First-principles data

Task: estimate the SOGGA11 result for a neutral Pd vacancy in Ca2Pd3Ag [P63/mmc] (36-atom cell, from the pure elements) (remark: doubtful: it includes the strain energy of another functional's geometry).
Answer: formation energy 1.64 eV

Task: estimate the DFT (PBEsol) result for a neutral Pt vacancy (next to 6 Cu and 6 Pt) in Pt7Cu2 [P-31m] (27-atom cell, Pt-rich).
Answer: formation energy 1.39 eV

Task: estimate the DFT (PBEsol) result for neutral H in an interstitial position (H$_{i}$) in BaCa$_{4}$Zn [P4/mmm] (24-site supercell, all Δμ = 0 relative to the elemental phases).
Answer: formation energy -0.78 eV

Task: estimate the DFT (PBEsol) result for a neutral Mg vacancy (site 2 of 3) in Mg5Ni3O8 [R-3m] (32-atom cell, from the pure elements) (remark: doubtful: two programs disagree under PBEsol).
Answer: formation energy 6.11 eV

Task: estimate the GAM result for a neutral Rh vacancy (V$_{Rh}$) in Hf$_{2}$Ti$_{3}$Rh [R$\bar{3}$m] (24-site supercell, all Δμ = 0 relative to the elemental phases) (remark: doubtful: it includes the strain energy of another functional's geometry).
Answer: formation energy 3.12 eV

Task: estimate the BEEF-vdW result for neutral Cu on the Pd site (Cu$_{Pd}$) in V$_{3}$PdCu [I4mm] (25-site supercell, all Δμ = 0 relative to the elemental phases) (remark: doubtful: it includes the strain energy of another functional's geometry).
Answer: formation energy 0.55 eV

Task: estimate the LAK result for a neutral O vacancy (V$_{O}$) (site 5 of 10) in hilgardite-1A (Ca$_{2}$H$_{2}$B$_{5}$O$_{10}$Cl) (40-site supercell, all Δμ = 0 relative to the elemental phases) (remark: doubtful: it includes the strain energy of another functional's geometry).
Answer: formation energy 6.32 eV

Task: estimate the SCAN+rVV10 result for the neutral S self-interstitial (S$_{i}$) in TiSn$_{3}$S$_{7}$Se [R3m] (24-site supercell, all Δμ = 0 relative to the elemental phases) (remark: doubtful: it includes the strain energy of another functional's geometry).
Answer: formation energy 0.85 eV

Q: What does HSE06 hybrid DFT give for a neutral N vacancy in V2ZnN [R-3m] (28-atom cell, from the pure elements) (remark: doubtful: it includes the strain energy of another functional's geometry)?
A: The formation energy is 2.59 eV.

Task: estimate the DFT (PBEsol) result for neutral P on the vanadium site (P$_{V}$) in ZnPVO$_{5}$ [C2/c] (32-site supercell, all Δμ = 0 relative to the elemental phases) (remark: doubtful: the cell's symmetry or starting geometry may have kept it from a lower structure).
Answer: formation energy 4.50 eV

Q: What does HSE06 hybrid DFT give for a neutral Hf vacancy (V$_{Hf}$) (next to 6 N) in Hf$_{3}$AlCN [P$\bar{3}$m1] (48-site supercell, all Δμ = 0 relative to the elemental phases) (remark: doubtful: it includes the strain energy of another functional's geometry)?
A: The formation energy is 2.45 eV.

Q: What does HSE06 hybrid DFT give for a neutral N vacancy (V$_{N}$) (site 2 of 2) in Zr$_{4}$N$_{3}$ [C2/m] (Zr-rich limit, 42-atom supercell) (remark: doubtful: it includes the strain energy of another functional's geometry)?
A: The formation energy is -0.01 eV.